* antiperovskite MgCo3C (Pm-3m), (100) surface: r²SCAN (remark: on the MgCo side of (100), with the saddle 0.20 eV below the gas) barrier to splitting gaseous NH3 in r2SCAN 0.00 eV
* (11-20)-oriented GaSrAs surface (P3m1, trigonal): r²SCAN (remark: on (11−20), next to Ga and Sr) barrier to splitting gaseous NH3 in r2SCAN 0.21 eV, barrier to splitting adsorbed NH3 in r2SCAN 1.00 eV, transition-state energy for splitting NH3 in r2SCAN 0.206 eV, energy of NH3's fragments side by side in r2SCAN -1.39 eV
* (111)-oriented TlY3 surface (Pm-3m, cubic): r²SCAN (remark: on (111), with the saddle 0.31 eV below the gas) barrier to splitting gaseous NH3 in r2SCAN 0.00 eV
* (31-1)-oriented Sc5S7 surface (C2/m, monoclinic): r²SCAN (remark: on (31−1), N next to Sc, H to S) barrier to splitting gaseous NH3 in r2SCAN 0.69 eV, barrier to splitting adsorbed NH3 in r2SCAN 1.85 eV, transition-state energy for splitting NH3 in r2SCAN 0.685 eV, energy of NH3's fragments side by side in r2SCAN 0.46 eV
* (510)-oriented Sc5O2 surface (C2/c, monoclinic): r²SCAN (remark: on (510), with the saddle 0.54 eV below the gas) barrier to splitting gaseous NH3 in r2SCAN 0.00 eV
* (201)-oriented Ti4C3 surface (Cmmm, orthorhombic): r²SCAN (remark: on (201), with the saddle 0.25 eV below the gas) barrier to splitting gaseous NH3 in r2SCAN 0.00 eV
* HfTi3N4 (Cmmm), (201) surface: r²SCAN (remark: on (201), with the saddle 0.17 eV below the gas) barrier to splitting gaseous NH3 in r2SCAN 0.00 eV
* Ba (Im-3m), (110) surface: r²SCAN (remark: on (110)) barrier to splitting gaseous NH3 in r2SCAN 0.38 eV, barrier to splitting adsorbed NH3 in r2SCAN 0.90 eV, transition-state energy for splitting NH3 in r2SCAN 0.375 eV, energy of NH3's fragments side by side in r2SCAN -1.89 eV
* (001)-oriented Zr2NiN2 surface (I4/mmm, tetragonal): r²SCAN (remark: on (001), N next to Zr, H to N and Zr) barrier to splitting gaseous NH3 in r2SCAN 0.24 eV, barrier to splitting adsorbed NH3 in r2SCAN 1.08 eV, transition-state energy for splitting NH3 in r2SCAN 0.239 eV
* (310)-oriented ZrSc4N5 surface (I4/m, tetragonal): r²SCAN (remark: on (310), with the saddle 0.10 eV below the gas) barrier to splitting gaseous NH3 in r2SCAN 0.00 eV
* (101)-oriented MoHfSi surface (Pnma, orthorhombic): r²SCAN (remark: on (101), with the saddle 0.69 eV below the gas) barrier to splitting gaseous NH3 in r2SCAN 0.00 eV
* Hf4NbN4 (I4/m), (310) surface: r²SCAN (remark: on (310), with the saddle 0.28 eV below the gas) barrier to splitting gaseous NH3 in r2SCAN 0.00 eV
* (001)-oriented Ta2CN surface (P4/mmm, tetragonal): r²SCAN (remark: on the TaN side of (001), with the saddle 0.03 eV below the gas) barrier to splitting gaseous NH3 in r2SCAN 0.00 eV
* (001)-oriented BiHf2 surface (C2/m, monoclinic): r²SCAN (remark: on (001), with the saddle 0.12 eV below the gas) barrier to splitting gaseous NH3 in r2SCAN 0.00 eV
* (131)-oriented FeSiB surface (Cmcm, orthorhombic): r²SCAN (remark: on (131), N next to Si, H to Fe) barrier to splitting gaseous NH3 in r2SCAN 0.10 eV, barrier to splitting adsorbed NH3 in r2SCAN 0.90 eV, transition-state energy for splitting NH3 in r2SCAN 0.095 eV
* (001)-oriented NiY5S4 surface (I4/m, tetragonal): r²SCAN (remark: on (001), with the saddle 0.35 eV below the gas) barrier to splitting gaseous NH3 in r2SCAN 0.00 eV